Calculated properties

According to rev-vdW-DF2, an ordered monolayer of the carboxylic acid C7H5F9O2 (R-COOH → RCOO* + ½ H2, R = 1H,1H,2H,2H-perfluorohexyl) on bare Ru(0001) (2.65 molecules per nm², 1 per cell) (remark: this kind of calculation missed its lab check; such changes were mostly too negative) has a change in work function on coating of -0.80 eV.
According to rev-vdW-DF2, an ordered monolayer of the sulfonic acid C12H26O3S (R-SO3H → RSO3* + H*, R = dodecyl, H* on a surface anion) on unpassivated (110) face of rutile-structured SnO2 (Γ = 3.11 molecules nm⁻², 2/cell) (remark: this kind of calculation missed its lab check; sensitive to the slab's thickness; such changes were mostly too negative) has a change in work function on coating (the step in the vacuum level, with no band bending) of -1.49 eV.
At the optB88-vdW on rev-vdW-DF2 geometries level, an ordered monolayer of the amine C12H27N (R-NH2 → RNH2*, R = dodecyl) on bare TiC(100) (4.29 molecules per nm², 2 per cell) (remark: this kind of calculation missed its lab check; such changes were mostly too negative; noisy by about 0.05 eV) shows a change in work function on coating of -2.29 eV.
According to r2SCAN+rVV10 on rev-vdW-DF2 geometries, an ordered monolayer of the carboxylic acid C7HF5O2 (R-COOH → RCOO* + ½ H2, R = pentafluorophenyl) on bare NiAl(110) surface (Γ = 4.33 molecules nm⁻², 2/cell) (remark: this kind of calculation missed its lab check; such changes were mostly too negative) has a change in work function on coating of -0.36 eV.
At the rev-vdW-DF2 level, an ordered monolayer of the thiol C12H23F3S (R-SH → RS* + H*, R = 12,12,12-trifluorododecyl, H* on a surface anion) on unpassivated (110) face of rutile-structured TiO2 (Γ = 3.49 molecules nm⁻², 2/cell) (remark: this kind of calculation missed its lab check; sensitive to the slab's thickness; such changes were mostly too negative) shows a change in work function on coating (the step in the vacuum level, with no band bending) of 0.50 eV.
According to rev-vdW-DF2, an ordered monolayer of the alkyne C6H10 (R-C≡CH → RCC* + ½ H2, R = butyl) on bare Ir(111) surface (Γ = 5.24 molecules nm⁻², 1/cell) (remark: this kind of calculation missed its lab check; such changes were mostly too negative) has a change in work function on coating of -2.62 eV.
According to BEEF-vdW on rev-vdW-DF2 geometries, an ordered monolayer of the phosphonic acid C6H7O3P (R-PO(OH)2 → RPO3H* + H*, R = phenyl, H* on a surface anion) on clean hexagonal La2O3(0001) (Γ = 3.74 molecules nm⁻², 2/cell) (remark: this kind of calculation missed its lab check; such changes were mostly too negative; protons moved, so the layer isn't quite the equation's product; includes a rearrangement of the surface) has a change in work function on coating (the step in the vacuum level, with no band bending) of -0.11 eV.
According to optB88-vdW on rev-vdW-DF2 geometries, an ordered monolayer of the alcohol C8H18O (R-OH → RO* + ½ H2, R = octyl) on bare Al(111) surface (Γ = 4.84 molecules nm⁻², 1/cell) (remark: this kind of calculation missed its lab check; such changes were mostly too negative; noisy by about 0.05 eV; a thicker slab binds a little more weakly) has a change in work function on coating of -2.22 eV.
According to r2SCAN+rVV10 on rev-vdW-DF2 geometries, an ordered monolayer of the amine C6H7N (R-NH2 → RNH2*, R = phenyl) on bare ZrN(100) surface (Γ = 3.82 molecules nm⁻², 2/cell) (remark: this kind of calculation missed its lab check; such changes were mostly too negative) has a change in work function on coating of -0.35 eV.
At the r2SCAN+rVV10 on rev-vdW-DF2 geometries level, an ordered monolayer of the phosphonic acid C6H6F9O3P (R-PO(OH)2 → RPO3H* + ½ H2, R = 1H,1H,2H,2H-perfluorohexyl) on bare Pt(111) surface (Γ = 3 molecules nm⁻², 1/cell) (remark: this kind of calculation missed its lab check; such changes were mostly too negative) shows a change in work function on coating of -0.11 eV.
According to BEEF-vdW on rev-vdW-DF2 geometries, an ordered monolayer of the thiol C8H18S (R-SH → RS* + H*, R = octyl, H* on a surface anion) on bare Ga2O3(010) in its β phase (Γ = 4.37 molecules nm⁻², 3/cell) (remark: this kind of calculation missed its lab check; such changes were mostly too negative) has a change in work function on coating (the step in the vacuum level, with no band bending) of -1.37 eV.
At the optB88-vdW on rev-vdW-DF2 geometries level, an ordered monolayer of the silanetriol C6H8O3Si (O-H* + R-Si(OH)3 → O-Si(OH)2R* + H2O, R = phenyl) on 4H-SiC(0001), with one OH on each top Si atom (3.49 molecules per nm², 2 per cell) (remark: this kind of calculation missed its lab check; on the hexagonally stacked one of this polytype's two terraces; such changes were mostly too negative; the silanes aren't cross-linked; the uncoated slab has two close forms, which differ in work function) shows a change in work function on coating (the step in the vacuum level, with no band bending) of -0.08 eV.
At the rev-vdW-DF2 level, an ordered monolayer of the amine C18H39N (R-NH2 → RNH2*, R = octadecyl) on bare WC(0001), ending in W (Γ = 3.9 molecules nm⁻², 2/cell) (remark: this kind of calculation missed its lab check; such changes were mostly too negative) shows a change in work function on coating of -2.54 eV.
According to BEEF-vdW on rev-vdW-DF2 geometries, an ordered monolayer of the phosphonic acid C8H19O3P (R-PO(OH)2 → RPO3H* + ½ H2, R = octyl) on bare Re(0001) surface (Γ = 4.36 molecules nm⁻², 2/cell) (remark: this kind of calculation missed its lab check; such changes were mostly too negative) has a change in work function on coating of -2.42 eV.
According to r2SCAN+rVV10 on rev-vdW-DF2 geometries, an ordered monolayer of the thiol C4H10S (R-SH → RS* + ½ H2, R = butyl) on bare Nb(110) surface (Γ = 4.34 molecules nm⁻², 1/cell) (remark: this kind of calculation missed its lab check; such changes were mostly too negative) has a change in work function on coating of -2.28 eV.
According to BEEF-vdW on rev-vdW-DF2 geometries, an ordered monolayer of the thiol C6H5F9S (R-SH → RS* + H*, R = 1H,1H,2H,2H-perfluorohexyl, H* on a surface anion) on bare monoclinic ZrO2(-111) substrate (Γ = 2.25 molecules nm⁻², 1/cell) (remark: this kind of calculation missed its lab check; such changes were mostly too negative) has a change in work function on coating (the step in the vacuum level, with no band bending) of -0.33 eV.
At the optB88-vdW on rev-vdW-DF2 geometries level, an ordered monolayer of the alcohol C18H38O (R-OH → RO* + H*, R = octadecyl, H* on a surface anion) on bare AlN(10-10) surface (Γ = 4.32 molecules nm⁻², 2/cell) (remark: this kind of calculation missed its lab check; such changes were mostly too negative) shows a change in work function on coating (the step in the vacuum level, with no band bending) of -0.22 eV.
At the rev-vdW-DF2 level, an ordered monolayer of the carboxylic acid C9H18O2 (R-COOH → RCOO* + H*, R = octyl, H* on a surface anion) on bare RuO2(110) surface (Γ = 3.4 molecules nm⁻², 2/cell) (remark: this kind of calculation missed its lab check; r2SCAN+rVV10's magnetism here may be an artefact; such changes were mostly too negative; without spin, though the layer may be magnetic) shows a change in work function on coating of -0.85 eV.
At the r2SCAN+rVV10 on rev-vdW-DF2 geometries level, an ordered monolayer of the phosphonic acid C10H6F17O3P (R-PO(OH)2 → RPO3H* + ½ H2, R = 1H,1H,2H,2H-perfluorodecyl) on bare RuAl(110) (2.66 molecules per nm², 1 per cell) (remark: this kind of calculation missed its lab check; r2SCAN+rVV10's magnetism here may be an artefact; such changes were mostly too negative) shows a change in work function on coating of -0.80 eV.
At the r2SCAN+rVV10 on rev-vdW-DF2 geometries level, an ordered monolayer of the thiol C10H5F17S (R-SH → RS* + ½ H2, R = 1H,1H,2H,2H-perfluorodecyl) on bare CoSi2(111), ending in a Si-Co-Si trilayer (Γ = 3.28 molecules nm⁻², 2/cell) (remark: this kind of calculation missed its lab check; such changes were mostly too negative) shows a change in work function on coating of -0.19 eV.
According to r2SCAN+rVV10 on rev-vdW-DF2 geometries, an ordered monolayer of the thiol C11H25NS (R-SH → RS* + ½ H2, R = 11-aminoundecyl) on bare Mo(110) surface (Γ = 4.77 molecules nm⁻², 1/cell) (remark: this kind of calculation missed its lab check; such changes were mostly too negative) has a change in work function on coating of -2.27 eV.
According to rev-vdW-DF2, an ordered monolayer of the phosphonic acid C18H39O3P (R-PO(OH)2 → RPO3H* + ½ H2, R = octadecyl) on bare W(110) surface (Γ = 4.72 molecules nm⁻², 1/cell) (remark: this kind of calculation missed its lab check; such changes were mostly too negative) has a change in work function on coating of -3.16 eV.
According to optB88-vdW on rev-vdW-DF2 geometries, an ordered monolayer of the sulfonic acid C8H18O3S (R-SO3H → RSO3* + H*, R = octyl, H* on a surface anion) on unpassivated (110) face of rutile-structured GeO2 (Γ = 2.8 molecules nm⁻², 1/cell) (remark: this kind of calculation missed its lab check; sensitive to the slab's thickness; such changes were mostly too negative) has a change in work function on coating (the step in the vacuum level, with no band bending) of -1.87 eV.
At the optB88-vdW on rev-vdW-DF2 geometries level, an ordered monolayer of the alkyne C14H26 (R-C≡CH → RCC* + ½ H2, R = dodecyl) on bare Rh(111) surface (Γ = 4.02 molecules nm⁻², 1/cell) (remark: this kind of calculation missed its lab check; such changes were mostly too negative; noisy by about 0.05 eV) shows a change in work function on coating of -1.46 eV.
According to r2SCAN+rVV10 on rev-vdW-DF2 geometries, an ordered monolayer of the alkyne C20H38 (Si-H* + R-C≡CH → Si-CH=CHR*, R = octadecyl) on H-capped Si(110) (every first-layer Si bearing a single H) (Γ = 4.79 molecules nm⁻², 2/cell) (remark: this kind of calculation missed its lab check; such changes were mostly too negative) has a change in work function on coating (the step in the vacuum level, with no band bending) of -1.00 eV.